DFT results

film of Cr3Si (111) (Pm-3n) on CaSnO3 (0001) (R-3) / r²SCAN+rVV10 / minimum interfacial distance 1.93 Å / interface dipole Δ 3.71 eV